| Crystal | Space group | Functional | Mean atomic volume [Å³ per atom] |
|---|---|---|---|
| hexagonal manganese mercury gallium carbide (Mn₄HgGaC₂) | P-6m2, #187 | r2SCAN meta-GGA | 12.2 |